Compound, Space group, Method, Remark, Heat of formation [eV atom⁻¹]
Mn7S3Te4, No. 44, MACE-MPA-0 (machine-learned potential), not the ground state, -0.28
LiSi2P3, No. 44, GGA-PBEsol, -, -0.30
La2GaGe, No. 225, GGA-PBEsol, -, -0.62
RbKO, No. 166, r²SCAN, -, -1.14
ordered CoNiAs0.75P0.25, No. 107, r2SCAN+rVV10, -, -0.25
In2Ga4PAs5, No. 25, HSE, -, -0.42
Ge2P2Te5, No. 164, r²SCAN, doubtful: it includes the strain energy of another functional's geometry, 0.12
PbLa2TiO6, No. 148, GGA-PBEsol, -, -2.85
Al2SnSi3O11, No. 1, GGA-PBEsol, doubtful: it includes the strain energy of another functional's geometry, -2.60
chalcopyrite MgGeSb2, -, LDA, -, -0.03
HfSnSe2Te2, No. 156, r²SCAN, doubtful: it includes the strain energy of another functional's geometry, -0.75
Mg3Au2Ag3, No. 189, r²SCAN, -, -0.32